Simulation summary

Calculations on HgTeSeS (C2/m) with r2SCAN+D3(BJ) (remark: doubtful: the cell and its end members may not have kept one structure) yield a mixing energy relative to HgTeSe$_{2}$ and HgTeS$_{2}$ in the C2/m structure of 3.596 meV/atom.